Calculated properties

- pair of neutral Ni and Pt atoms in vacuum, lowest electronic state found, spin-unrestricted: scalar-relativistic CCSD(T) (remark: unlike r2SCAN's) net number of unpaired spins (1.1 Å apart) 0.00, net number of unpaired spins (1.2 Å apart) 0.00, net number of unpaired spins (1.3 Å apart) 0.00, net number of unpaired spins (1.4 Å apart) 0.00
- otherwise H-covered Si(110), band of the bend of SiH bonded to three Si (mixed with the wag of PH2 bonded to Si; 7 modes per cell) at the reacting site after the step PH3(g) → PH2* + H* (at two bonded surface atoms (bare Si and bare Si)), 1.3 nm² cell: DFT (PBEsol) (remark: not checked against measurements; the product may have lower forms) infrared intensity (per cell, field normal to the surface) 3.8 km/mol
- elementary step *H2O + *O → 2 *OH over Mo(321): RPBE//rev-vdW-DF2 (remark: no saddle, as the path falls straight to the products) energy of the proposed path's top above the separately adsorbed reactants 0.22 eV
- HfCl4 adsorbed on bare α-Al2O3(1-102), coverage 0.82 per nm², intact: ωB97M-V//r2SCAN+rVV10 (remark: not checked against measurements) adsorption energy (negative if bound) -3.80 eV
- In-Ga-Zn oxide (amorphous, 1:1:4 metal atomic ratio), Zn atom (neighbours O at 1.91, 1.91, 1.93 and 2.13 Å; nearest metal Zn at 2.71 Å), defect-free, quenched sample 4: r2SCAN ΔSCF (remark: not checked against measurements; a learned potential made the glass) core-level Zn 2p binding-energy shift (relative to its element's mean in the defect-free film) 0.03 eV
- O-site F dopant in a-InGaZnO4, at an O site originally bonded to Ga at 1.84 Å, Ga at 1.88 Å, Zn at 2.03 Å: HISS (remark: a learned potential made the glass; not checked against measurements; one site in one model; includes a lasting rearrangement of the glass) transition level below conduction band (+1/-1) -0.93 eV
- pair of neutral Tc and Bi atoms in vacuum, lowest electronic state found, relative to the separate atoms: scalar-relativistic PBE0 (remark: not checked against measurements; lacks spin-orbit coupling, which matters here) interaction energy (2 Å apart) 2.233 eV, interaction energy (2.2 Å apart) -0.659 eV, interaction energy (2.4 Å apart) -1.745 eV
- lone S ad-atom directly on TiN(100), with no layer in between: rev-vdW-DF2 (remark: the same calculation in r2SCAN+rVV10 missed its lab check on barriers; the saddle is unconfirmed; the program warned about an electronic state) hopping diffusion barrier in the easiest direction 0.227 eV